DFT results

r²SCAN gives a defect pair of Y at the Ti position and interstitial H in anatase titanium dioxide (charge 0, C1 but nearly Cs symmetry, atom: the defect's H, with 1 O as neighbours) a single-atom (Einstein) wavenumber (stiffest axis, with all other atoms held) of 3532 cm-1, a single-atom (Einstein) wavenumber (middle axis, with all other atoms held) of 902 cm-1 and a single-atom (Einstein) wavenumber (softest axis, with all other atoms held) of 653 cm-1. HSE06 at r2SCAN's lattice predicts that Al on Si's site next to S on O's site in alpha-quartz SiO2 (P3221) (charge +1, C1 symmetry, atom: the defect's Al, with 4 O as neighbours) (remark: the structure may be metastable in r2SCAN) has a single-atom (Einstein) wavenumber (stiffest axis, with all other atoms held) of 659 cm-1.